When AlSn3I5Cl4 in P-3 is calculated with DFT-r2SCAN, the magnetic moment per atom is 0.0 μ_B/atom.